DFT results

gas-phase reaction GeMe3(iPr) → GeHMe3 + propene | CCSD(T)//PBE0-D3(BJ) (remark: not checked against measurements) | reaction enthalpy at 298 K 104.3 kJ/mol